First-principles data

NiIr4CuGa2 in P4/mmm by r2SCAN meta-GGA -> μ0M 0.24 T, degree of spin polarisation at the Fermi energy -16 %